Computed values

Compound	System	Method	Distance between the Cu-O neighbours that the load stretches most (at 0% strain) [Å]	Largest void radius at 0% strain (measured to the nearest nucleus) [Å]
interstitial O at the Σ5 (210)[001] symmetric tilt grain boundary in fcc Cu	boundary decorated with one O atom per 0.14 nm², elongated along its normal at 0 K with the cross-section held fixed, bicrystal cell of 30 sites, smallest width 3.6 Å, interboundary distance 12 Å, strain computed from the undecorated bicrystal's length	r2SCAN	2.06	1.8